When decohesion at a (100) layer of tellurium atoms substituting for molybdenum in Mo (Im-3m, no. 229) (2.52 Te per nm² or 1 per 4 primitive cells of the plane, neutral cell, cut between atomic planes 1.58 Å apart) is calculated with PBEsol on rescaled r2SCAN geometries (remark: not checked against measurements; may be of another magnetic state), the W_sep(with Te) − W_sep(pure) per Te atom for rigid cleavage is -3.31 eV, the maximum traction under rigid separation (estimated at the r2SCAN peak-traction opening) is 35.0 GPa and the relative change in peak traction compared with the pure crystal, estimated at the r2SCAN peak opening is -17.0 %.